First-principles data

formula	case	theory	remark	enthalpy at 298 K relative to the separated reactants [kJ/mol]
product complex for the gas-phase ligand-exchange reaction MoO2F2 + Al(CH3)2Cl → MoO2ClF + Al(CH3)2F	spin multiplicity 1	r2SCAN-D4//ωB97X-D3(BJ)	not checked against measurements	-121.6
reactant complex of the gas-phase reaction Si(CH3)3(N(CH3)2) + Si(OH)2(OSiH3)2 → Si(CH3)3(OSi(OH)(OSiH3)2) + HN(CH3)2	singlet; second reactant: a molecular model of a geminal silanol; surface modeled: silica	PW6B95-D3(BJ)//ωB97X-D3(BJ)	not checked against measurements	-48.2
reactant-complex minimum on the gas-phase potential energy surface for HfI4 + Si(NH2)4 → Hf(NH2)I3 + SiI(NH2)3	singlet; second reactant: a molecular model of an amino group; surface modeled: silicon nitride	ωB97M-V//ωB97X-D3(BJ)	not checked against measurements	-168.8
gas-phase adduct of NbBr5 with HCOOH preceding protonolysis to Nb(HCOO)Br4 and HBr	spin multiplicity 1	PBE0-D3(BJ)//ωB97X-D3(BJ)	not checked against measurements	-68.8